Q: What does DFT-r2SCAN give for RbMnOsO6 in P312?
A: The average Bader volume of Rb is 27.1 Å3, the average Bader volume of Mn is 6.7 Å3, the average Bader volume of Os is 9.8 Å3 and the average Bader volume of O is 14.9 Å3.

Task: estimate the r²SCAN+U result for V4O7F5 in P1.
Answer: average Bader volume of V 6.6 Å3, average Bader volume of O 14.6 Å3 and average Bader volume of F 13.6 Å3

Task: estimate the DFT-r2SCAN result for VMnCo2 in Fm-3m.
Answer: average Bader volume of V 9.8 Å3, average Bader volume of Mn 11.0 Å3 and average Bader volume of Co 13.3 Å3

Task: estimate the r²SCAN+rVV10 result for RbAuH in Cmmm.
Answer: average Bader volume of Rb 26.8 Å3, average Bader volume of Au 34.9 Å3 and average Bader volume of H 9.0 Å3

Task: estimate the DFT-r2SCAN result for NaScF4 in P31.
Answer: average Bader volume of Na 8.7 Å3, average Bader volume of Sc 8.0 Å3 and average Bader volume of F 14.4 Å3

Task: estimate the DFT-r2SCAN result for Ti2NiIrCu2Ga2 in P-4m2.
Answer: average Bader volume of Ti 9.5 Å3, average Bader volume of Ni 14.8 Å3, average Bader volume of Ir 21.1 Å3, average Bader volume of Cu 12.9 Å3 and average Bader volume of Ga 13.2 Å3

Q: What does r²SCAN+rVV10 give for C14H18CoN12O8 in P-1?
A: The average Bader volume of Co is 9.0 Å3, the average Bader volume of C is 8.1 Å3, the average Bader volume of O is 17.4 Å3, the average Bader volume of N is 13.2 Å3 and the average Bader volume of H is 4.0 Å3.

Q: What does r²SCAN+rVV10 give for MgH2Cl2 in C2/m?
A: The average Bader volume of Mg is 5.4 Å3, the average Bader volume of H is 10.2 Å3 and the average Bader volume of Cl is 31.4 Å3.

Q: What does r²SCAN+rVV10 give for C16H12N2O5 in P-1?
A: The average Bader volume of C is 9.4 Å3, the average Bader volume of H is 5.6 Å3, the average Bader volume of O is 16.7 Å3 and the average Bader volume of N is 10.9 Å3.

Q: What does r²SCAN+U give for AcMgPuO6 in P312?
A: The average Bader volume of Mg is 4.7 Å3, the average Bader volume of Ac is 22.8 Å3, the average Bader volume of Pu is 12.9 Å3 and the average Bader volume of O is 15.8 Å3.

Q: What does r²SCAN+rVV10 give for Rb3SiS3 in C2/m?
A: The average Bader volume of Rb is 28.6 Å3, the average Bader volume of Si is 9.4 Å3 and the average Bader volume of S is 37.4 Å3.

Q: What does r²SCAN+U give for Tl2Fe(SO4)2·6H2O in P21/c?
A: The average Bader volume of Tl is 31.1 Å3, the average Bader volume of Fe is 9.9 Å3, the average Bader volume of H is 1.7 Å3, the average Bader volume of S is 3.6 Å3 and the average Bader volume of O is 17.1 Å3.

Q: What does DFT-r2SCAN give for PdSe in P42/m?
A: The average Bader volume of Pd is 19.1 Å3 and the average Bader volume of Se is 21.0 Å3.

Q: What does DFT-r2SCAN give for Fe7Ni3 in C2/m?
A: The average Bader volume of Fe is 11.2 Å3 and the average Bader volume of Ni is 12.2 Å3.

Q: What does r²SCAN+rVV10 give for InAl4Se7 in Pmn21?
A: The average Bader volume of In is 31.2 Å3, the average Bader volume of Al is 6.2 Å3 and the average Bader volume of Se is 38.0 Å3.

Q: What does DFT-r2SCAN give for Hf5Fe4Ru in P4/mmm?
A: The average Bader volume of Hf is 13.7 Å3, the average Bader volume of Fe is 17.1 Å3 and the average Bader volume of Ru is 20.6 Å3.

Task: estimate the r²SCAN+rVV10 result for K4YU3S8 in R-3m.
Answer: average Bader volume of K 20.8 Å3, average Bader volume of Y 14.9 Å3, average Bader volume of U 21.6 Å3 and average Bader volume of S 32.6 Å3

Q: What does DFT-r2SCAN give for MnCo3N in Pm-3m?
A: The average Bader volume of Mn is 11.5 Å3, the average Bader volume of Co is 11.1 Å3 and the average Bader volume of N is 7.8 Å3.

Task: estimate the r²SCAN+rVV10 result for AlHS in Pnnm.
Answer: average Bader volume of Al 5.5 Å3, average Bader volume of H 13.4 Å3 and average Bader volume of S 32.1 Å3

Task: estimate the r²SCAN+rVV10 result for Cs8Au4Br3Cl in R-3m.
Answer: average Bader volume of Cs 40.4 Å3, average Bader volume of Au 51.1 Å3, average Bader volume of Br 47.7 Å3 and average Bader volume of Cl 41.2 Å3

Q: What does DFT-r2SCAN give for Ni7Ga3 in C2/m?
A: The average Bader volume of Ni is 11.3 Å3 and the average Bader volume of Ga is 11.2 Å3.

Task: estimate the DFT-r2SCAN result for Pt2Ga13 in P-1.
Answer: average Bader volume of Pt 22.7 Å3 and average Bader volume of Ga 17.4 Å3

Q: What does DFT-r2SCAN give for Nb2PtAl3 in P63/mmc?
A: The average Bader volume of Nb is 17.0 Å3, the average Bader volume of Pt is 29.2 Å3 and the average Bader volume of Al is 10.1 Å3.

Task: estimate the DFT-r2SCAN result for KNaNb2O6 in Pm.
Answer: average Bader volume of K 15.8 Å3, average Bader volume of Na 8.9 Å3, average Bader volume of Nb 9.1 Å3 and average Bader volume of O 14.1 Å3

Task: estimate the DFT-r2SCAN result for CaIrGa in Pnma.
Answer: average Bader volume of Ca 13.1 Å3, average Bader volume of Ir 28.2 Å3 and average Bader volume of Ga 16.2 Å3

Q: What does r²SCAN+rVV10 give for LiNb6Cl19 in Pmma?
A: The average Bader volume of Li is 3.4 Å3, the average Bader volume of Nb is 12.7 Å3 and the average Bader volume of Cl is 26.8 Å3.

Q: What does DFT-r2SCAN give for Ca3Y2Si3O12 in Ia-3d?
A: The average Bader volume of Ca is 11.8 Å3, the average Bader volume of Y is 11.9 Å3, the average Bader volume of Si is 2.9 Å3 and the average Bader volume of O is 14.9 Å3.

Q: What does DFT-r2SCAN give for Be3WN4 in Pmn21?
A: The average Bader volume of Be is 1.6 Å3, the average Bader volume of W is 10.6 Å3 and the average Bader volume of N is 14.0 Å3.

Task: estimate the DFT-r2SCAN result for Y3Ir2Al9 in Immm.
Answer: average Bader volume of Y 15.7 Å3, average Bader volume of Ir 36.6 Å3 and average Bader volume of Al 14.9 Å3

Q: What does DFT-r2SCAN give for SrPdAl11 in C2/m?
A: The average Bader volume of Sr is 18.2 Å3, the average Bader volume of Pd is 27.7 Å3 and the average Bader volume of Al is 16.7 Å3.

Task: estimate the DFT-r2SCAN result for Tl2O3 in Ia-3.
Answer: average Bader volume of Tl 16.8 Å3 and average Bader volume of O 13.7 Å3

Task: estimate the DFT-r2SCAN result for Na2Cu2NpSe4 in C2/m.
Answer: average Bader volume of Na 10.3 Å3, average Bader volume of Cu 14.0 Å3, average Bader volume of Np 19.7 Å3 and average Bader volume of Se 33.5 Å3